AgZnGaSe3 (space group Cm, No. 8) by r2SCAN+rVV10 -> theoretical band gap 0.55 eV
SrPt2AlSi (space group I-4m2, No. 119) by r2SCAN -> optical absorption per unit volume of a small spherical particle in water between 400 and 700 nm 27 μm²/μm³, optical absorption per unit volume of a small spherical particle in water between 700 and 1350 nm 4.1 μm²/μm³
Mg3Pd4Si (space group I4/mmm, No. 139) by r2SCAN -> G 33.2 GPa, Young's modulus 91.1 GPa, Poisson's ratio ν 0.37, density 7.26 g cm⁻³, bulk modulus B 118 GPa, A^U 4.2
CuScOSe (space group P2221, No. 17) by r2SCAN -> density of states effective mass for electrons 2.5 mₑ, effective DOS N_c (T = 300 K) 9.8e+19 cm^-3, spacing of the two lowest CBs 0.00 eV, m_h 1.2 mₑ, m_dh* 2.2 mₑ, effective DOS N_v (T = 300 K) 8.5e+19 cm^-3
Nb5Rh4Ir (space group P4/mmm, No. 123) by r2SCAN -> absorptive part of the interband relative permittivity at 0.5 eV 46, absorptive part of the interband relative permittivity at 0.75 eV 29, absorptive part of the interband relative permittivity at 1 eV 21, absorptive part of the interband relative permittivity at 1.25 eV 15, absorptive part of the interband relative permittivity at 1.5 eV 18, absorptive part of the interband relative permittivity at 2 eV 34
Pd6CuAs (space group I4/mmm) by r2SCAN -> average atomic basin volume of palladium from Bader analysis 15.3 Å^3, average atomic basin volume of copper from Bader analysis 10.3 Å^3, average atomic basin volume of arsenic from Bader analysis 13.8 Å^3
Rb2SrCeTe4 (space group P2/m, No. 10) by r2SCAN+rVV10 -> electron m* (∥ b) 11 mₑ
Y4ZnTe3 (space group Cmmm, No. 65) by r2SCAN+rVV10 -> per-atom electron population of the occupied Te(5p) states 4.5, E_F-referenced center of mass of the occupied Te 5p partial DOS -4.09 eV
LiHg2GaS4 (space group I-42m) by r2SCAN shifted to the HSE06 gap -> n_∞ 2.45, electronic dielectric constant 6.00, RI at 589 nm 2.75, Δn(λ → ∞) 0.019, 589 nm birefringence 0.040, direct-transition absorption onset at α = 1 × 10⁴ cm⁻¹ 2.01 eV
Bi25GaO39 (space group P1, No. 1) by r2SCAN -> minimum gallium–oxygen bond distance d_min 1.85 angstrom, minimum bismuth–oxygen bond distance d_min 2.06 angstrom
LiEu2IrO6 (space group P21/c, No. 14) by r2SCAN -> B_0 114 GPa
Ba2NdWO6 (space group C2/m, No. 12) by r2SCAN+U (remark: 4f levels left out) -> formation energy relative to the convex hull 17 meV per atom, density 7.37 g cm⁻³, net moment of the non-4f electrons 0.00 μB per formula unit